Computed values

Task: estimate the DFT (LDA) result for Co at the Fe position in TiFeO4 [I-4m2] (on 1 of 5 sublattice sites) (remark: doubtful: it includes the strain energy of another functional's geometry).
Answer: substitutional energy 0.7 eV

Q: What does DFT-HSE06 give for Mo at the Ti position in TiNi2ZnAl4 [I4/mmm] (on 1 of 4 sublattice sites)?
A: The substitutional energy is 0.2 eV.

Task: estimate the PBEsol+D3(BJ) result for Se at the P position in B8 AlP (on 1 of 18 sublattice sites) (remark: doubtful: it includes the strain energy of another functional's geometry).
Answer: substitutional energy -0.8 eV

Q: What does DFT-PBEsol give for Pd substituting for Cu (site 3 of 3) in Cu2C3S3 [P-1] (1 in 8)?
A: The substitutional energy is 0.0 eV.

Task: estimate the DFT-r2SCAN result for Pb substituting for Cu (site 1 of 2) in Cu2InAlO4 [Pmma] (1 in 8).
Answer: substitutional energy 1.2 eV

Q: What does DFT (LDA) give for Ge substituting for As in CaMgAsO4F [C2/c] (1 in 4) (remark: doubtful: it includes the strain energy of another functional's geometry)?
A: The substitutional energy is 1.8 eV.

Q: What does DFT-r2SCAN give for S at the N position (3-fold site) in Hf3N2O3 [Cmc21] (on 1 of 8 sublattice sites) (remark: doubtful)?
A: The substitutional energy is 2.0 eV.

Task: estimate the DFT-HSE06 result for Bi at the As position (site 1 of 2) in Ca8As5Se [I-4] (on 1 of 10 sublattice sites).
Answer: substitutional energy 0.8 eV

Q: What does PET-OMat-S (machine-learned potential) give for Hg at the Zn position (site 2 of 5) in Cd2Zn5Te7 [P1] (on 1 of 10 sublattice sites)?
A: The substitutional energy is 0.7 eV.

Task: estimate the optB86b-vdW result for Bi substituting for Zr in ZrTe5 [Cmcm] (1 in 6) (remark: doubtful: it includes the strain energy of another functional's geometry).
Answer: substitutional energy 3.6 eV

Q: What does TM give for vanadium at the Zr position (site 1 of 2) in Zr2InAl [I-4m2] (on 1 of 18 sublattice sites) (remark: doubtful: it includes the strain energy of another functional's geometry)?
A: The substitutional energy is 1.2 eV.

Q: What does r2SCAN+rVV10 give for Ta substituting for Zr in 1T-ZrTe2 [P-3m1] (1 in 9) (remark: doubtful: it includes the strain energy of another functional's geometry)?
A: The substitutional energy is 2.2 eV.

Task: estimate the DFT-HSE06 result for Si at the Ga position (next to 4 As) in In2GaAs2Sb [Pmm2] (on 1 of 4 sublattice sites) (remark: doubtful).
Answer: substitutional energy 1.5 eV

Task: estimate the DFT-PBEsol result for Mn at the Pt position in L12 TiPt3 [Pm-3m] (on 1 of 24 sublattice sites).
Answer: substitutional energy 0.6 eV

Q: What does DFT-PBEsol give for Si at the Au position in TiAu2 [I4/mmm] (on 1 of 18 sublattice sites)?
A: The substitutional energy is 1.1 eV.

Task: estimate the BEEF-vdW result for In at the Pd position in Ta2PdS6 [C2/m] (on 1 of 5 sublattice sites) (remark: doubtful: it includes the strain energy of another functional's geometry).
Answer: substitutional energy 0.6 eV

Task: estimate the MACE-MPA-0+D3(BJ) (machine-learned potential) result for Si substituting for P in PNO [I212121] (1 in 12).
Answer: substitutional energy -1.3 eV

Q: What does DFT-r2SCAN give for In at the Ag position (next to 2 Ag and 11 Co) in Co5NiAg2 [Cm] (on 1 of 6 sublattice sites) (remark: doubtful: it includes the strain energy of another functional's geometry)?
A: The substitutional energy is -0.5 eV.

Task: estimate the DFT-r2SCAN result for Cd substituting for Ag (site 1 of 2) in BaAg2SnSe3Te [P1] (1 in 8).
Answer: substitutional energy 0.3 eV

Q: What does DFT (LDA) give for Ag substituting for Na in K2Na2SeTe [P4mm] (1 in 8) (remark: doubtful: it includes the strain energy of another functional's geometry)?
A: The substitutional energy is 1.4 eV.

Task: estimate the r2SCAN+SOC result for Ga at the Sb position in skutterudite SrRu4Sb12 (on 1 of 24 sublattice sites) (remark: doubtful: it includes the strain energy of another functional's geometry).
Answer: substitutional energy 0.8 eV

Q: What does DFT-HSE06 give for Sn at the Al position (site 3 of 3) in Ca2Ag4Al5 [Fmmm] (on 1 of 15 sublattice sites)?
A: The substitutional energy is 0.2 eV.

Q: What does DFT-PBEsol give for Sn substituting for Ge in Ti3Ge [I4/mmm] (1 in 9)?
A: The substitutional energy is 0.6 eV.

Task: estimate the mBEEF result for Sb substituting for Se (site 2 of 2) in Zn8S3Se2Te3 [Pm] (1 in 4) (remark: doubtful: it includes the strain energy of another functional's geometry).
Answer: substitutional energy 2.1 eV